{"compound": "4H-SiC", "space_group": "P63mc", "system": "Si on C's site next to interstitial F, on the hexagonal site of C, net spin 0 μB at charge +1 and 1 μB at charge 0, in a metastable form at charge +1", "method": "r2SCAN", "remark": "one charge is never the lowest (negative U); from an extrapolated curve; such values missed their lab check", "Franck–Condon relaxation energy in charge state 0 after a vertical transition from charge state +1 [eV]": 2.08}
{"compound": "InGaZnO4", "space_group": "P2/m", "system": "Zn on Ga's site next to a vacancy of Ga, with its cations ordered, net spin 2 μB at charge 0 and 1 μB at charge -1", "method": "HISS", "remark": "such values missed their lab check", "Franck–Condon relaxation energy in charge state 0 after a vertical transition from charge state -1 [eV]": 1.74, "Franck–Condon relaxation energy in charge state -1 after a vertical transition from charge state 0 [eV]": 1.90}
{"compound": "zinc-blende ZnTe", "system": "iron-on-zinc substitution, net spin 4 μB at charge 0 and 3 μB at charge -1", "method": "r2SCAN", "remark": "such values missed their lab check", "Franck–Condon relaxation energy in charge state 0 after a vertical transition from charge state -1 [eV]": 0.13, "Huang-Rhys parameter for charge state 0, from the relaxed geometry of charge state -1": 7.5, "ħω_eff, charge state q = 0, along the 0/-1 configuration coordinate [meV]": 15, "Franck–Condon relaxation energy in charge state -1 after a vertical transition from charge state 0 [eV]": 0.13, "Huang-Rhys parameter for charge state -1, from the relaxed geometry of charge state 0": 7.2, "ħω_eff, charge state q = -1, along the 0/-1 configuration coordinate [meV]": 15}
{"compound": "corundum (alumina)", "system": "magnesium-on-aluminum substitution adjacent to the hydrogen interstitial, net spin 1 μB at charge +1 and 0 μB at charge 0, in a metastable form at charge +1", "method": "HISS", "remark": "one charge is never the lowest (negative U); from an extrapolated curve; such values missed their lab check", "Franck–Condon relaxation energy in charge state +1 after a vertical transition from charge state 0 [eV]": 1.55, "Huang-Rhys parameter for charge state +1, from the relaxed geometry of charge state 0": 25}
{"compound": "alpha-quartz silica", "space_group": "P3₂21, trigonal", "system": "hafnium-on-silicon substitution adjacent to the sodium interstitial, net spin 1 μB at charge 0 and 0 μB at charge -1", "method": "HISS", "remark": "one charge is never the lowest (negative U); a lower electronic state was found; such values missed their lab check", "Franck–Condon relaxation energy in charge state 0 after a vertical transition from charge state -1 [eV]": 3.30, "Franck–Condon relaxation energy in charge state -1 after a vertical transition from charge state 0 [eV]": 3.01}
{"compound": "wurtzite AlN", "space_group": "P63mc", "system": "Be on Al's site next to a vacancy of N, net spin 1 μB at charge +1 and 0 μB at charge 0", "method": "HISS", "remark": "such values missed their lab check", "Franck–Condon relaxation energy in charge state +1 after a vertical transition from charge state 0 [eV]": 1.21, "Huang-Rhys parameter for charge state +1, from the relaxed geometry of charge state 0": 30, "ħω_eff, charge state q = +1, along the +1/0 configuration coordinate [meV]": 35, "Franck–Condon relaxation energy in charge state 0 after a vertical transition from charge state +1 [eV]": 1.29, "Huang-Rhys parameter for charge state 0, from the relaxed geometry of charge state +1": 27, "ħω_eff, charge state q = 0, along the +1/0 configuration coordinate [meV]": 43}
{"compound": "beta-silicon nitride", "space_group": "P6₃/m, hexagonal", "system": "technetium-on-silicon substitution, net spin 1 μB at charge +2 and 2 μB at charge +1", "method": "r2SCAN", "remark": "one charge would lose its carrier to a band; from an extrapolated curve; such values missed their lab check", "Franck–Condon relaxation energy in charge state +2 after a vertical transition from charge state +1 [eV]": 0.58, "Huang-Rhys parameter for charge state +2, from the relaxed geometry of charge state +1": 11}
{"compound": "diamond-cubic germanium", "space_group": "Fd3̄m, cubic", "system": "substitutional chromium", "method": "HSE06", "remark": "an unsure finite-size correction; unreliable, as a larger cell changes the relaxation energy greatly; this method missed its lab check on levels", "Franck–Condon shift for electron capture at charge 0 [eV]": 0.13}
{"compound": "rutile GeO2", "space_group": "P42/mnm", "system": "Co on Ge's site, net spin 1 μB at charge 0 and 0 μB at charge -1", "method": "DD-r²SCAN", "remark": "a lower electronic state was found; such values missed their lab check", "Franck–Condon relaxation energy in charge state 0 after a vertical transition from charge state -1 [eV]": 0.73, "Huang-Rhys parameter for charge state 0, from the relaxed geometry of charge state -1": 9.7, "ħω_eff, charge state q = 0, along the 0/-1 configuration coordinate [meV]": 65, "Franck–Condon relaxation energy in charge state -1 after a vertical transition from charge state 0 [eV]": 0.75, "Huang-Rhys parameter for charge state -1, from the relaxed geometry of charge state 0": 9.8, "ħω_eff, charge state q = -1, along the 0/-1 configuration coordinate [meV]": 68}
{"compound": "monoclinic gallium oxide", "system": "sulfur-on-oxygen substitution adjacent to a gallium vacancy, on the Ga site with 4 O neighbours at a mean 1.84 Å and the O site with 3 Ga neighbours at a mean 1.87 Å, net spin 1 μB at charge +2 and 0 μB at charge +1, in a metastable form at charge +1", "method": "r2SCAN", "remark": "it has rearranged away from the named sites; one charge is never the lowest (negative U); the same atoms are lower as another defect; from an extrapolated curve; such values missed their lab check", "Franck–Condon relaxation energy in charge state +1 after a vertical transition from charge state +2 [eV]": 1.29, "Huang-Rhys parameter for charge state +1, from the relaxed geometry of charge state +2": 40}
{"compound": "wurtzite GaN", "space_group": "P63mc", "system": "Fe on Ga's site next to Zn on Ga's site, net spin 4 μB at charge 0 and 5 μB at charge -1, in a metastable form at charge 0", "method": "HISS", "remark": "such values missed their lab check", "Franck–Condon relaxation energy in charge state 0 after a vertical transition from charge state -1 [eV]": 0.49, "Huang-Rhys parameter for charge state 0, from the relaxed geometry of charge state -1": 14, "ħω_eff, charge state q = 0, along the 0/-1 configuration coordinate [meV]": 27, "Franck–Condon relaxation energy in charge state -1 after a vertical transition from charge state 0 [eV]": 0.70, "Huang-Rhys parameter for charge state -1, from the relaxed geometry of charge state 0": 16, "ħω_eff, charge state q = -1, along the 0/-1 configuration coordinate [meV]": 38}
{"compound": "monoclinic hafnium oxide", "system": "iron interstitial, net spin 2 μB at charge 0 and 1 μB at charge -1", "method": "HISS", "remark": "such values missed their lab check", "Franck–Condon relaxation energy in charge state 0 after a vertical transition from charge state -1 [eV]": 0.84, "Huang-Rhys parameter for charge state 0, from the relaxed geometry of charge state -1": 29, "ħω_eff, charge state q = 0, along the 0/-1 configuration coordinate [meV]": 22, "Franck–Condon relaxation energy in charge state -1 after a vertical transition from charge state 0 [eV]": 0.91, "Huang-Rhys parameter for charge state -1, from the relaxed geometry of charge state 0": 27, "ħω_eff, charge state q = -1, along the 0/-1 configuration coordinate [meV]": 26}
{"compound": "m-zirconia", "system": "carbon-on-oxygen substitution, on the O site with 3 Zr neighbours at a mean 2.09 Å, net spin 2 μB at charge +2 and 1 μB at charge +1, in a metastable form at charge +1", "method": "HSE06", "remark": "one charge is never the lowest (negative U); the spin is unsure; such values missed their lab check", "Franck–Condon relaxation energy in charge state +2 after a vertical transition from charge state +1 [eV]": 1.07, "Huang-Rhys parameter for charge state +2, from the relaxed geometry of charge state +1": 23, "ħω_eff, charge state q = +2, along the +2/+1 configuration coordinate [meV]": 40, "Franck–Condon relaxation energy in charge state +1 after a vertical transition from charge state +2 [eV]": 1.03, "Huang-Rhys parameter for charge state +1, from the relaxed geometry of charge state +2": 23, "ħω_eff, charge state q = +1, along the +2/+1 configuration coordinate [meV]": 39}
{"compound": "ceria (CeO2)", "space_group": "Fm-3m", "system": "Sc on Ce's site, net spin 1 μB at charge 0 and 0 μB at charge -1", "method": "DD-r²SCAN", "remark": "from an extrapolated curve; such values missed their lab check", "Franck–Condon relaxation energy in charge state 0 after a vertical transition from charge state -1 [eV]": 0.96, "Huang-Rhys parameter for charge state 0, from the relaxed geometry of charge state -1": 28}
{"compound": "cubic zinc sulfide", "system": "chromium-on-zinc substitution, net spin 4 μB at charge 0 and 5 μB at charge -1", "method": "DD-r²SCAN", "remark": "such values missed their lab check", "Franck–Condon relaxation energy in charge state 0 after a vertical transition from charge state -1 [eV]": 0.27, "Huang-Rhys parameter for charge state 0, from the relaxed geometry of charge state -1": 12, "ħω_eff, charge state q = 0, along the 0/-1 configuration coordinate [meV]": 19, "Franck–Condon relaxation energy in charge state -1 after a vertical transition from charge state 0 [eV]": 0.29, "Huang-Rhys parameter for charge state -1, from the relaxed geometry of charge state 0": 13, "ħω_eff, charge state q = -1, along the 0/-1 configuration coordinate [meV]": 19}
{"compound": "C", "space_group": "Fd-3m", "system": "N on C's site next to a vacancy of C, net spin 2 μB at charge -1 and 1 μB at charge -2", "method": "HSE06", "remark": "such values missed their lab check", "Franck–Condon relaxation energy in charge state -1 after a vertical transition from charge state -2 [eV]": 0.11, "Huang-Rhys parameter for charge state -1, from the relaxed geometry of charge state -2": 1.4, "ħω_eff, charge state q = -1, along the -1/-2 configuration coordinate [meV]": 77, "Franck–Condon relaxation energy in charge state -2 after a vertical transition from charge state -1 [eV]": 0.11, "Huang-Rhys parameter for charge state -2, from the relaxed geometry of charge state -1": 1.4, "ħω_eff, charge state q = -2, along the -1/-2 configuration coordinate [meV]": 79}